First-principles data

r²SCAN predicts that Sr2Pd3CuGe4 (P-4m2) has a formation enthalpy of -0.61 eV atom⁻¹.
r²SCAN predicts that IrCuAg (P4/nmm) has a spectral extent of optical hyperbolicity of 0.00 eV and a mean ε2 over 800–2500 nm (interband only, no Drude term) of 57.